| formula | symmetry | system | expt. | method | remark | result |
|---|---|---|---|---|---|---|
| BeZn$_{7}$Te$_{8}$ | Amm2 | - | - | GGA-PBEsol | - | formation energy -0.39 eV per atom |
| CuAsSe | Pnma | neutral Cu self-interstitial (Cu$_\text{i}$), 24-site supercell | - | WC | - | density of states within about 0.4 eV of the Fermi level 0.181 states/eV per atom |
| cadmium selenide | Pmmn | As-for-Se substitution (AsSe) (site 1 of 2), 1 of 12 replaced | undoped CdSe (phase not stated): band gap 1.74 eV (bulk material) | rev-vdW-DF2 | - | computed widest gap near the Fermi level 0.320 eV; computed gap between filled and empty levels 0.000 eV |
| ScAl$_{2}$B$_{3}$N$_{6}$ | Cm | neutral B self-interstitial (B$_\text{i}$), 36-site supercell | - | r²SCAN+D3(BJ)-ATM | - | computed widest gap near the Fermi level 1.060 eV; computed gap between filled and empty levels 0.000 eV |
| Co$_{3}$PdNi$_{2}$ | P4/mmm | - | - | GGA-PBEsol | - | formation energy 0.07 eV per atom |
| CaTi$_{2}$O$_{4}$ | Cmcm | - | - | r2SCAN meta-GGA | - | density of states within about 0.4 eV of the Fermi level 0.404 states/eV per atom |
| Cs$_{3}$GaP$_{2}$ | P2$_{1}$/c | - | - | r2SCAN meta-GGA | - | formation energy -0.58 eV per atom |
| Sc$_{2}$ZrN$_{3}$ | - | (001)-oriented film, film thickness ~10 Å, {110}-oriented with respect to the parent cubic axes, Y in place of the outermost Sc | - | HSE06 hybrid DFT | - | computed band gap 0.00 eV |
| CePtZn | Pnma | (001)-oriented surface, 4.0-Å-thick slab | - | r²SCAN+SOC | - | density of states within about 0.2 eV of the Fermi level 1.394 states/eV per atom; largest spin moment on one atom 1.048 μB; largest orbital moment on one atom, in size 0.304 μB |
| Ti$_{4}$N$_{2}$AsSb | P$\bar{6}$m2 | - | - | r2SCAN meta-GGA | - | lattice constant a 3.226 Å; lattice constant c 12.17 Å |
| In4Se3S | P3m1 | Br substituting for Se (site 3 of 3), 16.7% Br | - | vdW-DF-C09 | - | computed gap between filled and empty levels 0.000 eV |
| Nb$_{4}$V$_{2}$C$_{3}$ | - | (10$\bar{1}$0)-oriented film, film thickness ca. 9 Å, Miller–Bravais indices {11-20} in the hexagonal parent, Ta substitution at the outermost Nb positions | - | GGA-PBEsol | - | mean distance to the nearest neighbour 2.050 Å; height between the outermost atoms 7.547 Å; distance from a replaced site to the nearest atom of the rest of the film 2.083 Å |
| PtAgCuAl$_{3}$ | Pmm2 | Zn-for-Cu substitution (ZnCu), 1 of 4 replaced | - | v2-sregTM | - | density of states within about 0.4 eV of the Fermi level 0.396 states/eV per atom |
| L12 Ir₃Nb | - | Bi incorporated on the Ir sublattice, substitution level 1/24 | - | r2SCAN meta-GGA | - | density of states within about 0.4 eV of the Fermi level 0.389 states/eV per atom |
| Sr$_{4}$O$_{3}$F$_{2}$ | C2/m | - | - | SevenNet-l3i5+D3(BJ) (machine-learned potential) | without LO-TO splitting | highest zone-center phonon frequency 398 cm⁻¹ |
| Al$_{5}$PSb$_{4}$ | I$\bar{4}$ | - | - | r2SCAN meta-GGA | doubtful: it includes the strain energy of another functional's geometry | formation energy -0.33 eV per atom |
| RhCo | I4$_{1}$/amd | (100)-oriented surface, 7.2-Å-thick slab | - | r2SCAN meta-GGA | - | net magnetic moment 1.56 μB per atom |
| InSiTe$_{3}$ | P$\bar{3}$1m | Pt-for-Si substitution (PtSi), 1 of 6 replaced | - | DFT-LDA | doubtful: it includes the strain energy of another functional's geometry | substitution energy 0.51 eV |
| La$_{3}$Ru$_{2}$ | R$\bar{3}$c | - | - | r²SCAN+SOC | - | density of states within about 0.4 eV of the Fermi level 0.602 states/eV per atom |
| rock-salt potassium bromide | - | (001)-oriented surface, 19.7-Å-thick slab | KBr (Fm-3m): electron affinity 0.8 eV | WC | - | electron affinity 1.59 eV |
| Ti$_{4}$Mo$_{3}$ | C2/m | (100)-oriented surface, 9.5-Å-thick slab | - | HSE06 hybrid DFT | - | computed band gap 0.00 eV |
| Ti2Co3Cu3 | Fmmm | - | - | r2SCAN meta-GGA | doubtful: the cell and its end members may not have kept one structure | energy of mixing from TiCu3 and TiCo3 in the Pm-3m structure -58.11 meV/atom |
| CaLaZn | I4mm | (100)-oriented surface, 9.0-Å-thick slab | - | WC | - | work function 2.10 eV |
| CrIr$_{5}$ | Amm2 | - | - | MACE-MPA-0 (machine-learned potential) | - | elastic Debye temperature 404.2 K |